Simulation summary

We ran vdW-DF-cx on Cs₂Al₂Se₃S (space group Pm, no. 6) (remark: doubtful: it includes the strain energy of another functional's geometry) and found that its energy of mixing from CsAlS2 and CsAlSe2 in the Ama2 structure is -3.061 meV/atom.